{"formula": "tetragonal Zn3Fe2V", "sg": "P4/mmm", "xc": "HSE06", "cell volume per atom [A^3/atom]": 13.5}
{"formula": "monoclinic ZnHg4CdS6", "sg": "Cm", "xc": "r2SCAN", "electron effective mass m* [m_0]": 0.06}
{"formula": "tetragonal Au4Ti", "sg": "I4/m", "xc": "PBEsol+DMFT", "long-time d-shell moment in the paramagnet (maximum over sites) [μ_B]": 0.353, "max. instantaneous d moment [μ_B]": 1.686}
{"formula": "triclinic AlGa3Cu4Se8", "sg": "P1", "case": "neutral Al_Cu (site 4 of 4), 32-atom cell, μi = μi(pure element)", "xc": "PET-OMat-S (machine-learned potential)", "formation energy E_f [eV]": 0.86}
{"formula": "hexagonal GaHf6P2(10-10) surface", "sg": "P-62m", "case": "12.3 Å thick", "xc": "HISS", "electronic DOS in a window of about ±0.2 eV centered on the Fermi energy [states/eV per atom]": 0.473}
{"formula": "AlMn2B2 MAB phase", "case": "P_B, 1/10 substitution", "xc": "PBEsol", "electronic DOS in a window of about ±0.4 eV centered on the Fermi energy [states/eV per atom]": 0.633, "spin polarization P close to the Fermi level [%]": 20.66, "net μ_spin per cell [μ_B]": 5.262, "maximum local spin moment [μ_B]": 0.645}
{"formula": "V4W", "sg": "R-3m", "xc": "r2SCAN+SOC", "cell volume per atom [A^3/atom]": 13.8}
{"formula": "triclinic As7P", "sg": "P1", "xc": "PBEsol", "remark": "doubtful: it includes the strain energy of another functional's geometry", "enthalpy of formation [eV atom⁻¹]": 0.07}